Within DFT-PBEsol, TiTaGe (titanium tantalum germanide) (I4/mmm, #139) is found to have a density of states within about 0.2 eV of the Fermi energy of 0.568 states/eV per atom.

Y5CoAu4 (P4/mmm) was studied in DFT-HSE06 (remark: doubtful: it includes the strain energy of another functional's geometry), where its E_f equals -0.79 eV atom⁻¹.

MgCd3SSe3 (P3m1) was studied in PET-OMat-S (machine-learned potential), where its bulk elastic modulus equals 46 GPa.

Ga₅N₃As₂ (C2, #5) was studied in r²SCAN+D3(BJ)-ATM+SOC, where its V/N equals 15.0 Å³ per atom.

Within DFT-HSE06, Au₂TaSe (gold tantalum selenide) (R3̄m, #166) is found to have a theoretical energy band gap of 0.00 eV.

Within DFT-r2SCAN, ordered Ta₀.₅Nb₀.₅W₃ (P4/mmm, #123) is found to have a V/N of 16.4 Å³ per atom.

Cd₃SbCl₃ (Pm, #6) was studied in DFT-r2SCAN, where its mean distance between the Cl site and its first-shell neighbors equals 2.661 Å.

Within r²SCAN+rVV10, In₂ZrSe₃ (indium zirconium selenide) (P2₁/m, #11) (biaxial ε_∥ = -2.4%, (010) plane) is found to have a V/N of 26.1 Å³ per atom.

AgCuC₄N₆ (Amm2, #38) (biaxial ε_∥ = -1%, (001) plane) was studied in DFT-HSE06, where its theoretical direct band gap equals 3.850 eV.

CdInTlGeTe₄ (I222, #23) was studied in TASK (remark: doubtful), where its electron effective mass equals 0.39 m_e.

Within AM05, YSbCu₂Te₄ (P2/m, #10) is found to have a V/N of 27.6 Å³ per atom.

Within MACE-MPA-0 (machine-learned potential), NbIr2Rh (Cmcm) (remark: without LO-TO splitting) is found to have a highest optical phonon frequency at Γ of 206 cm⁻¹.

Within DFT-PBEsol, Pb₄VTaNb₂Sb₄ (I4mm, #107) is found to have a density of states within about 0.4 eV of the Fermi energy of 0.536 states/eV per atom, a DOS spin polarization near E_F of 12.97 % and a max. atomic spin moment m_s of 1.240 μ_B.

Within OFR2, Ag₃AlS₄ (silver aluminum sulfide) (I4̄2m, #121) is found to have a density of states within about 0.2 eV of the Fermi energy of 0.760 states/eV per atom.

In₇Te₁₀ (indium telluride) (R32, #155) (external pressure of 1.5 GPa) was studied in DFT-PBEsol, where its reciprocal of the direction-averaged inverse hole effective mass equals 1.321 m_e.

Within HSE06+D3(BJ), Nb4Se3S5 (Cm) (Cm order with 50% unlike pairs) is found to have a theoretical energy band gap of 0.00 eV.